zinc-blende Ge0.5Si0.5, Pt-on-Si substitution, ordered model, charge q = 0
functional: PBEsol
remark: rough, as its electronic state depends on the k-points
Pt-Ge bond length (4 nearest Ge atoms): 2.40 Å